Calculated properties

VCoCuAl4 [P4/mmm, No. 123] was studied in r2SCAN, where its mean atomic volume equals 14.0 Å3/atom.
Co5Si2B [I4/mcm] was studied in PBE, where its maximum local magnetic moment equals 1.13 μB, its spontaneous magnetization equals 0.52 T, its magnitude of the spin polarization at the Fermi level equals 56 % and its energy advantage of parallel spin alignment over the best alternative arrangement equals 9 meV per magnetic atom.
La3Mn2Fe3O12 [R3, No. 146] was studied in PBE+U, where its E_f equals -2.52 eV per atom.
Within r2SCAN, Tl3Zn2F7 [I4/mmm, No. 139] is found to have a mean atomic volume of 15.6 Å3/atom.
VReTcP [I-4] was studied in r2SCAN, where its density ρ equals 11.44 g/cm3, its formation energy with respect to competing phases equals 40 meV atom⁻¹, its energy of cohesion equals 5.96 eV per atom and its total DOS at the Fermi energy equals 0.61 per eV per atom.
RbInCrF4 [Cccm, No. 66] was studied in r²SCAN+U, where its mean atomic volume equals 20.5 Å3/atom.
RhO(OH) [Pmn2_1, No. 31] was studied in r2SCAN, where its density ρ equals 6.85 g/cm3 and its formation energy with respect to competing phases equals -70 meV atom⁻¹.
Within PBE, orthorhombic perovskite TbScO3 is found to have an E_f of -3.52 eV per atom.
ScWBe2B2 [P-3m1, No. 164] was studied in r2SCAN, where its calculated energy band gap equals 0.00 eV.
PaCCl [P213] was studied in r²SCAN+rVV10, where its mean atomic volume equals 19.6 Å3/atom.
Within r2SCAN, Na2TiGe2O7 [P-1, No. 2] is found to have a calculated smallest direct gap of 3.68 eV.
Within r2SCAN, Sb2O5 [C2/c] is found to have an E_f of -1.22 eV per atom. Experimentally, Sb2O5 (cubic) has a formation enthalpy of -1.452 eV/atom (298 K).